First-principles data

- BaSnZrNbO6 in P4mm: DFT (r2SCAN) (remark: doubtful: it includes the strain energy of another functional's geometry) formation energy -2.8 eV per atom
- AlBNAs in P-6m2: PBEsol+D3 (remark: doubtful: it includes the strain energy of another functional's geometry) formation energy -0.2 eV per atom
- CoVO4 in Cmmm: DFT (PBEsol) formation energy -1.9 eV per atom
- Mn3Fe3Zr2N2 in P-4m2: MACE-MPA-0 (machine-learned potential) formation energy -0.3 eV per atom
- In3P2As in C222: DFT (PBE) formation energy -0.3 eV per atom
- RbNi2As2 in I4/mmm: DFT (PBE) formation energy -0.4 eV per atom
- TlBiS2 in P-6m2: DFT (r2SCAN) formation energy -0.2 eV per atom
- HfTiSi4 in F222: PET-OMat-S (machine-learned potential) formation energy -0.5 eV per atom
- FePt6Si in P4/mmm: MACE-MPA-0 (machine-learned potential) formation energy -0.3 eV per atom
- In2Ga3PSb4 in R3m: PW91 formation energy -0.1 eV per atom
- SiSn in P63mc: DFT (PBE) formation energy 0.2 eV per atom
- MnRuCo2Si2 in P-3m1: PET-OMat-S (machine-learned potential) formation energy -0.5 eV per atom
- Sr2SeSO6 in Pm: DFT (r2SCAN) (remark: doubtful: it includes the strain energy of another functional's geometry) formation energy -2.2 eV per atom
- InGa3As3P in Amm2: MACE-MPA-0 (machine-learned potential) formation energy -0.3 eV per atom
- Hg2Ga2SSe3, two-dimensional crystal: PBE+D3(BJ) (remark: doubtful: it includes the strain energy of another functional's geometry) formation energy 0.0 eV per atom
- YLuTa2O8 in P2: DFT-LDA (remark: doubtful: it includes the strain energy of another functional's geometry) formation energy -3.6 eV per atom